With r2SCAN, we obtain for Ba5Sb in P4/mmm, tetragonal an avg. Bader vol. (Ba) of 59.6 Å^3 and an avg. Bader vol. (Sb) of 54.3 Å^3.
Calculations on LaAlS3 in Pna21, orthorhombic with r2SCAN yield an average Bader charge of La of 1.99 e, an average Bader charge of Al of 2.35 e and an average Bader charge of S of -1.45 e.
With r2SCAN, we obtain for Mg3Rh2Pd in P4/mmm, tetragonal an ε″ (interband, 0.5 eV) of 62, an ε″ (interband, 0.75 eV) of 29, an ε″ (interband, 1 eV) of 22, an ε″ (interband, 1.25 eV) of 21, an ε″ (interband, 1.5 eV) of 20 and an ε″ (interband, 2 eV) of 15.
Calculations on C30H24CdN4O8 in P-1, triclinic with r2SCAN+rVV10 yield a C 2p orbital occupancy per atom of 2.7, a C 2p-band center vs. VBM (occupied states) of -5.00 eV, an O 2p orbital occupancy per atom of 4.8 and an O 2p-band center vs. VBM (occupied states) of -3.26 eV.
With r2SCAN, we obtain for Sr2Sc2(B2O5)(BO3)2 in P-1, triclinic a magnitude of CQ(Sc) of 9.16 MHz and a highest pure quadrupole resonance frequency of scandium of 1.84 MHz.
Calculations on Sc6CoP2 in P-62m, hexagonal with r2SCAN yield a wavelength of the dip in R(λ) of 430 nm and a reflectance at the dip of 35 %.
With r2SCAN, we obtain for Zr5Co4Ru in P4/mmm an enthalpy of formation of -0.39 eV atom⁻¹.
With r2SCAN, we obtain for W2Mo in C2/m, monoclinic an avg. Bader vol. (W) of 16.2 Å^3 and an avg. Bader vol. (Mo) of 15.0 Å^3.
Calculations on Na4Sc3TcO8 in R-3m, rhombohedral with r2SCAN yield a magnitude of CQ(Tc) of 53.2 MHz and a highest pure quadrupole resonance frequency of technetium of 8.78 MHz.
Calculations on ScSbTe in Pnma, orthorhombic with r2SCAN+rVV10 yield a Pugh's ductility index (B/G) of 1.71, a speed of sound (longitudinal) of 4.36 km s⁻¹, a vt of 2.50 km s⁻¹, a Debye sound velocity vD of 2.77 km s⁻¹, a characteristic Debye temperature Θ of 282 K and a κL,min of 0.61 W m⁻¹ K⁻¹.
Calculations on La2IrPdAs2O2 in P-4m2, tetragonal with r2SCAN yield an enthalpy of formation of -2.03 eV atom⁻¹.
Calculations on YTi2Rh3 in P4/mmm with r2SCAN yield an unscreened Drude plasma frequency ħω_p of 3.13 eV, a smallest eigenvalue of the unscreened plasma frequency tensor of 1.81 eV, a first (lowest) plasmon energy of 10.83 eV, an absorptance averaged over the solar spectrum in the opaque limit of 44 %, a luminous transmittance of a 10 nm thick film of 25 % and a spectral width of the hyperbolic regime of 0.00 eV.